First-principles data

SevenNet-l3i5 (machine-learned potential) gives Mg substituting for Lu in La2YLuO6 (space group P21/c) (1 in 4) a substitution energy of 4.28 eV.
DFT-HSE06 predicts that the (001) ordered Mg₀.₅Hg₀.₅O surface (space group No. 15) (5.3-Å-thick slab) has a surface energy σ of 0.24 J/m^2.
DFT-r2SCAN predicts that bismuth replacing germanium (next to 1 Si and 3 Sn) in Ge₄SiSn (space group No. 156) (1 of 16 replaced) (remark: doubtful) has a substitution energy of 1.25 eV.
vdW-DF3-opt2 predicts that Pb₂SSeSn₂Te₂ (space group No. 6) (remark: doubtful: it includes the strain energy of another functional's geometry) has a formation energy per atom of -0.43 eV atom⁻¹.
DFT-PBEsol gives the (100) Ge₂PdRuSr surface (space group No. 119) (4.2-Å-thick slab) a surface energy σ of 1.40 J/m^2.
BEEF-vdW predicts that gallium replacing aluminum in AlMg₄Pt₅ (space group No. 123) (1 of 4 replaced) has a DOS near EF (about ±0.4 eV) of 0.249 states/eV per atom.
DFT-r2SCAN predicts that selenium replacing sulfur (site 2 of 2) in Cr₂GeMnS₆ (space group No. 146) (1 of 18 replaced) has a DOS near EF (about ±0.4 eV) of 0.219 states/eV per atom, an electron spin polarization in an energy window around EF of 40.97 %, a net spin magnetization integrated over the cell of 32.94 μ_B and a maximum spin magnetic moment on a single atom of 4.347 μ_B.
PET-OMAD-S+D3(BJ) (machine-learned potential) predicts that a two-dimensional (2D) nanosheet of ordered In₀.₅Ga₀.₅S (space group No. 186) (3 layers thick) has a cleavage energy Ecl of 0.47 J/m^2.
DFT-r2SCAN gives the (110) Hf₂Nb₂Zn surface (space group No. 139) (9.4-Å-thick slab) an electron work function of 4.50 eV.
PET-OMAD-S (machine-learned potential) gives BaMgAg (space group I4/mmm) a volume per atom of 30.0 Å³ per atom.
DFT-HSE06 predicts that the (101̄0) Cu₄Hf₃Si₂ surface (space group No. 189) (21.6-Å-thick slab) has a DOS near EF (about ±0.2 eV) of 0.287 states/eV per atom.
HSE12 predicts that PtRu (space group No. 129) has a DOS near EF (about ±0.4 eV) of 0.635 states/eV per atom.
DFT-PBEsol predicts that the (112̄0) Ag₂SrTe₂ surface (space group No. 164) (13.9-Å-thick slab) has a calculated direct band gap of 1.138 eV.
MEAM (force field) predicts that Ca₃Mg₄ (space group No. 139) (remark: doubtful: it relaxed to a cell whose proportions differ from the given one's by over 8%) has a K0 of 29 GPa.
DFT (LDA) predicts that CuOY₃ (space group No. 63) has a DOS near EF (about ±0.4 eV) of 0.780 states/eV per atom.
DFT-r2SCAN gives Sn6Se3S2 (space group C2/m) a density ρ of 5.763 g/cm³, an average nearest-neighbor distance of 2.753 Å, a lattice parameter along the a axis of 6.910 Å, a cell length b of 13.16 Å, a cell parameter along the c axis of 6.975 Å and a lattice angle β of the conventional cell of 113.0 degrees.